Li2HgI4 (I-4) by r2SCAN with spin-orbit coupling => uniaxial spin fraction at the CB edge (r2SCAN) 50 %, conduction-band-edge spin splitting calculated with r²SCAN 2 meV, spin splitting at the top of the valence band with the r2SCAN meta-GGA 0.000 meV, spin-orbit split-off energy ΔSO (r2SCAN) 0.911 eV, r2SCAN k-linear spin-splitting coefficient at the CBM 0.11 eV Å
BaIn4 (I4/mmm) by GGA-PBEsol => e-ph-limited resistivity at 300 K, minimised over current direction 21.86 μΩ-cm, resistivity anisotropy ρ_max/ρ_min 2.45, Ziman resistivity ρe-ph at T = 77 K 6.19 μΩ-cm, phonon-limited (1/ρ)(dρ/dT) at T = 300 K 0.34 % per K, τ_Drude(300 K) 12.3 fs, ħω_p (PBEsol) 3.83 eV